crystal, space group, method, result
ordered Cu₂Se₀.₃₇₅S₀.₆₂₅, P2, DFT-r2SCAN, theoretical Eg 0.73 eV
La₇Rh₆(123̄1) surface, P6₃/m, DFT-r2SCAN, workfunction 2.91 eV
NaReO₄, I4₁/a, r²SCAN+rVV10, elastic shear modulus 19 GPa; Young modulus 50 GPa
BaNb₂O₃, I4/mmm, DFT-r2SCAN, incompressibility 162 GPa